PET-OMat-S+D3(BJ) (machine-learned potential) run on BeSeTeZn (No. 25), uniaxially strained by +1.5% along [001] finished: strain energy = 0.938 meV atom⁻¹, σ_uniaxial (tensile > 0) = 0.926 GPa
PET-MAD-S 1.6 (machine-learned potential) run on CsRbK2Au2Sb2 (Pm), -1.5% biaxial strain in the (001) plane, other dimensions held finished: strain energy = 1.943 meV atom⁻¹, mean in-plane normal stress in the tension-positive convention = -0.559 GPa
r2SCAN+D3(BJ) run on As4OS3 (No. 1), +3% equibiaxial strain in (001), other strain components zero finished: strain energy = 10.76 meV atom⁻¹, mean in-plane normal stress in the tension-positive convention = 2.399 GPa
DFT (PBEsol) run on fluorite calcium fluoride, uniaxially strained by -1.5% along [110] finished: strain energy = 0.925 meV atom⁻¹, σ_uniaxial (tensile > 0) = -1.490 GPa
PET-OMAD-S+D3(BJ) (machine-learned potential) run on Cs2F4Sr (No. 139), -0.5% equibiaxial strain in (001) finished: strain energy = 0.292 meV atom⁻¹, mean in-plane normal stress in the tension-positive convention = -0.420 GPa
r2SCAN+rVV10 run on hexagonal GST-147 (No. 164), uniaxially strained by +1.5% along [11-20], zero transverse strain finished: strain energy = 1.765 meV atom⁻¹, σ_uniaxial (tensile > 0) = 1.178 GPa
DFT (PBEsol) run on Br6CdLi2Sn (No. 146), +1.5% equibiaxial strain in (10-10), other strain components zero finished: strain energy = 2.072 meV atom⁻¹, mean in-plane normal stress in the tension-positive convention = 0.802 GPa
DFT (PBEsol) run on Cl6KLiPd (No. 149), -2.4% equibiaxial strain in (11-20), other strain components zero finished: strain energy = 3.482 meV atom⁻¹, mean in-plane normal stress in the tension-positive convention = -0.947 GPa
r2SCAN meta-GGA run on Al7As2Sb5 (No. 160), uniaxially strained by -1% along [11-20] finished: strain energy = 0.798 meV atom⁻¹, σ_uniaxial (tensile > 0) = -0.933 GPa
r2SCAN+rVV10 run on HfO6SiSn2 (No. 146), -3% equibiaxial strain in (0001) finished: strain energy = 23.66 meV atom⁻¹, mean in-plane normal stress in the tension-positive convention = -8.630 GPa
MACE-MPA-0 (machine-learned potential) run on DyNaS2 (No. 166), -2% equibiaxial strain in (11-20) finished: strain energy = 5.256 meV atom⁻¹, mean in-plane normal stress in the tension-positive convention = -1.863 GPa
PET-OMAD-S (machine-learned potential) run on As3Ga2In2P (No. 160), +3% equibiaxial strain in (10-10), other strain components zero finished: strain energy = 18.76 meV atom⁻¹, mean in-plane normal stress in the tension-positive convention = 3.775 GPa
r2SCAN meta-GGA run on MgTe2Zn (No. 115), -2.25% equibiaxial strain in (001) finished: strain energy = 5.403 meV atom⁻¹, mean in-plane normal stress in the tension-positive convention = -1.271 GPa
MS1 run on BiSb3O8 (C2), +1% biaxial strain in the (001) plane finished: strain energy = 1.796 meV atom⁻¹, mean in-plane normal stress in the tension-positive convention = 2.232 GPa
GFN1-xTB (tight binding) run on wurtzite indium arsenide, -4.5% equibiaxial strain in (0001) finished: strain energy = 30.56 meV atom⁻¹, mean in-plane normal stress in the tension-positive convention = -3.895 GPa
MACE-MPA-0 (machine-learned potential) run on Pb2Sn2SeTe3 (R3m), +0.5% biaxial strain in the (0001) plane finished: strain energy = 0.265 meV atom⁻¹, mean in-plane normal stress in the tension-positive convention = 0.258 GPa